Simulation summary

| Crystal | Symmetry | Theory | Result |
|---|---|---|---|
| Ti4Rh3Pt2 | C2/m | r2SCAN | volume-normalised absorption cross-section of a small spherical particle in water over 400–700 nm 9.0 μm²/μm³; volume-normalised absorption cross-section of a small spherical particle in water over 700–1350 nm 4.3 μm²/μm³ |
| La5YMg2 | I4/mmm | r2SCAN | density of states at the Fermi level 1.22 per eV per atom |
| NaNpWO8S | C2 | r2SCAN+U | enthalpy of formation -2.4 eV atom⁻¹ |
| La5Ag3 | P4/mmm | r2SCAN | shear modulus 19.8 GPa; Young's modulus E 50.6 GPa; lateral contraction ratio ν 0.28; density 6.90 g cm⁻³; bulk modulus under hydrostatic loading 38.3 GPa; universal anisotropy index (5G_V/GR + KV/KR − 6) 0.24 |
| FeGa2Se4 | P-42m | r2SCAN | enthalpy of formation -0.6 eV atom⁻¹ |
| SnNi4La2Ge3 | P-4m2 | r2SCAN | Ni–Ge nearest-neighbor distance 2.41 Å; Ni–Sn nearest-neighbor distance 2.52 Å; La–Ni nearest-neighbor distance 3.17 Å |
| ZnZr | Pnma | r2SCAN | Zr-site Vzz 3.49 ×10²¹ V/m²; ηQ(Zr) 0.69; absolute value of the nuclear quadrupole coupling constant of zirconium 14.9 MHz; highest Zr NQR frequency 4.14 MHz; Zn-site Vzz 4.39 ×10²¹ V/m²; ηQ(Zn) 0.19 |
| potassium triniobate | Pmmn | r2SCAN | valence-band separation Ev1 − Ev2 0.00 eV |
| Fe5TaTi4 | P4/mmm | r2SCAN | free-carrier plasma frequency 2.97 eV; rms band velocity at the Fermi level 3.27 ×10⁵ m/s; product of resistivity and mean free path 19.8 ×10⁻¹⁶ Ω m²; minimum plasma frequency 2.77 eV; largest principal plasma frequency 3.07 eV; resistivity–mean free path product along the best axis 19.0 ×10⁻¹⁶ Ω m² |
| Mg8IrGe2 | C2/m | r2SCAN | enthalpy of formation -0.2 eV atom⁻¹ |
| NiTaS3 | P21/m | r2SCAN+rVV10 | density of states at the Fermi level 0.43 per eV per atom |
| PbCuGd | P63mc | r2SCAN | Gd 5d partial density of states at the Fermi level per eV per Gd atom 0.20; Gd 4f partial density of states at the Fermi level per eV per Gd atom 0.012; Cu 3d partial density of states at the Fermi level per eV per Cu atom 0.028; Pb 6s partial density of states at the Fermi level per eV per Pb atom 0.003; Pb 6p partial density of states at the Fermi level per eV per Pb atom 0.075 |
| Nb2Ni2Ru | P4/mbm | r2SCAN | 11 component of the elastic stiffness tensor in Voigt notation 345 GPa; 12 component of the elastic stiffness tensor in Voigt notation 194 GPa; 13 component of the elastic stiffness tensor in Voigt notation 184 GPa; 33 component of the elastic stiffness tensor in Voigt notation 324 GPa; 44 component of the elastic stiffness tensor in Voigt notation 90.8 GPa; 66 component of the elastic stiffness tensor in Voigt notation 110 GPa |
| GaMnV4 | P4/mmm | r2SCAN | mean Bader effective charge QB of V 0.33 e; mean Bader effective charge QB of Mn -0.45 e; mean Bader effective charge QB of Ga -0.87 e |
| In3Pt2PdLa3 | P-62m | r2SCAN | free-carrier plasma frequency 3.43 eV; rms band velocity at the Fermi level 3.51 ×10⁵ m/s; product of resistivity and mean free path 17.4 ×10⁻¹⁶ Ω m²; minimum plasma frequency 2.94 eV; largest principal plasma frequency 4.24 eV; resistivity–mean free path product along the best axis 10.8 ×10⁻¹⁶ Ω m² |
| AuScSi | P-6m2 | r2SCAN | mean atoms-in-molecules (AIM) basin volume for Sc 10.9 Å^3; mean atoms-in-molecules (AIM) basin volume for Au 24.9 Å^3; mean atoms-in-molecules (AIM) basin volume for Si 17.2 Å^3 |
| LaPd5Sb2 | Immm | r2SCAN | intensity reflection coefficient at 450 nm 44 %; intensity reflection coefficient at 550 nm 47 %; intensity reflection coefficient at 633 nm 52 %; intensity reflection coefficient at 650 nm 53 % |
| RhCuF6 | P-31c | r2SCAN | shear modulus 41.4 GPa; Young's modulus E 105 GPa; lateral contraction ratio ν 0.26; density 5.19 g cm⁻³; bulk modulus under hydrostatic loading 72.6 GPa; universal anisotropy index (5G_V/GR + KV/KR − 6) 0.51 |
| K2Zn3Cl8 | C2/m | r2SCAN+rVV10 | hole band mass in a direction inclined at 3° to [001] 5.3 mₑ; hole effective mass along [010] 19 mₑ; mh* (3° from a*) 19 mₑ |
| Pt6Ca2AsP | Pmmn | r2SCAN | enthalpy of formation -0.8 eV atom⁻¹ |
| Ir2La2Si2B | C2/m | r2SCAN | unscreened intraband plasma energy 2.62 eV; lowest of the three principal unscreened plasma energies 1.74 eV; lowest plasmon energy 14.99 eV; solar absorptivity of the opaque material 53 %; VLT (10 nm film) 29 %; width of the hyperbolic frequency range 0.00 eV |
| Ce2N2Se | P63/mmc | r2SCAN | mean atomic volume 19 Å³/atom |
| Ba2Sb2O5 | P21/c | r2SCAN | r2SCAN band gap without spin-orbit coupling 2.16 eV |
| Ga2InPd2Sr | P-3m1 | r2SCAN | Ga-site Vzz 4.42 ×10²¹ V/m²; ηQ(Ga) 0.00; absolute value of the nuclear quadrupole coupling constant of gallium 18.3 MHz; highest Ga NQR frequency 9.14 MHz |
| SrMg2ZnSn | I4mm | r2SCAN | ε2^inter(3 eV) 11; ε2^inter(5 eV) 4.5 |
| ScY4S7 | Cm | r2SCAN | enthalpy of formation -2.4 eV atom⁻¹ |
| Zn5RhHf6 | Immm | r2SCAN | mean atomic volume 18 Å³/atom |
| SnInLaCa | Pmmm | r2SCAN | ε2^inter(3 eV) 11; ε2^inter(5 eV) 6.2 |
| BiInBa3 | C2/m | r2SCAN+rVV10 | CIE L* 69; CIELAB a* (+ red, − green) 0.00; b* (CIELAB color) 0.00; CIE 1976 a,b chroma 0.00 |
| Cu2MnIn | Fm-3m | r2SCAN | Cu 3d partial density of states at the Fermi level per eV per Cu atom 0.079; Mn 3d partial density of states at the Fermi level per eV per Mn atom 0.49; In 5s partial density of states at the Fermi level per eV per In atom 0.052; In 5p partial density of states at the Fermi level per eV per In atom 0.35 |
| SbAs3Se6 | P21/m | r2SCAN+rVV10 | me* along b 0.14 mₑ; electron effective mass at 13° from the normal to the bc plane 0.37 mₑ; me* (13° from [001]) 1.2 mₑ |
| In2RhMg2 | Ibam | r2SCAN | volume-normalised absorption cross-section of a small spherical particle in water over 400–700 nm 18 μm²/μm³; volume-normalised absorption cross-section of a small spherical particle in water over 700–1350 nm 3.5 μm²/μm³ |